Simulation summary

Formula & System & Theory & Remark & Result \\
\hline
hydroxyl-covered monoclinic HfO$_2$($\bar{1}$11) with OH densities of 2.3 nm⁻² (terminal) and 2.3 nm⁻² (bridging) & surface Hf atom (bonded to 6 O, and to O of the adsorbate; 1.8 Å below the adsorbate-free surface's top heavy atom; one of 2 alike) beside reacted EtCOOH (split into C3H5O2 (on Hf) and H (on O)), coverage 0.76 per nm² & HSE06 ΔSCF on r²SCAN+rVV10 geometries & its lab check passed, but had no case like this; its calibration, in a metal, may not carry over; other products may be lower; less sure for a transition metal in a compound & Hf 4f7/2 XPS binding energy referred to the vacuum level of the surface before adsorption and calibrated to a single measured peak 21.44 eV \\
SiO$_2$ (amorphous, dried, strained and exposed Si, free OH: 1.4/nm²) & Hf atom (in Br3Hf; bonded to 3 Br, and to 2 O of the surface) of reacted HfBr4 (split into Br3Hf (on O and Si) and Br (on Si)), coverage 0.69 per nm² & r²SCAN ΔSCF on r²SCAN+rVV10 geometries & its lab check passed, but had no case like this; one small patch, and a learned potential made the glass; the surface is metastable, as it has a lower form; its calibration, in a metal, may not carry over; other products may be lower; less sure for a transition metal in a compound & Hf 4f7/2 XPS binding energy referred to the vacuum level of the surface before adsorption and calibrated to a single measured peak 22.79 eV \\
Al$_2$O$_3$ (amorphous, bare surface) & Hf atom (bonded to 4 Cl, and to 2 O of the surface) of intact adsorbed HfCl4, coverage 0.90 per nm² & r²SCAN ΔSCF on r²SCAN+rVV10 geometries & its lab check passed, but had no case like this; one small patch, and a learned potential made the glass; its calibration, in a metal, may not carry over; at best metastable, as a reacted form is lower; less sure for a transition metal in a compound & Hf 4f7/2 XPS binding energy referred to the vacuum level of the surface before adsorption and calibrated to a single measured peak 23.25 eV \\
β-Si3N4(0001) with 6.0 NH2 and 6.0 NH per nm² & Hf atom (in Cl4H5HfN3Ta; bonded to 3 N, and to 4 N of the surface) of the adsorbed product of the step Hf-N-H* + TaCl5 → Hf-N-TaCl4* + HCl (earlier: HfCl4 binds at N-H and loses Cl as HCl, then NH3 replaces the grafted group's Cl with NH2, releasing HCl (three times)), coverage 0.67 per nm² & r²SCAN ΔSCF on r²SCAN+rVV10 geometries & its lab check passed, but had no case like this; its calibration, in a metal, may not carry over; the product may have lower forms; less sure for a transition metal in a compound & Hf 4f7/2 XPS binding energy referred to the vacuum level of the surface before adsorption and calibrated to a single measured peak 19.39 eV \\
clean Cu(111) & Hf atom (bonded to 4 Cl, and to 4 Cu of the surface) of intact adsorbed HfCl4, coverage 1.14 per nm² & PBEsol ΔSCF on r²SCAN+rVV10 geometries & its lab check passed, but had no case like this; its calibration, in a metal, may not carry over; less sure for a transition metal in a compound & Hf 4f7/2 core-level binding energy relative to E$_F$ (calibrated against one experimental peak) 15.75 eV \\
TiN(111) with a full NH adlayer extending the nitrogen sublattice & Hf atom (in Cl3Hf; bonded to 3 Cl, and to 3 N of the surface) of the adsorbed product of the step N-H* + HfCl4 → N-HfCl3* + HCl, coverage 1.08 per nm² & r²SCAN ΔSCF on r²SCAN+rVV10 geometries & its lab check passed, but had no case like this; an idealized termination; its calibration, in a metal, may not carry over; the product may have lower forms; less sure for a transition metal in a compound & Hf 4f7/2 core-level binding energy relative to E$_F$ (calibrated against one experimental peak) 16.22 eV \\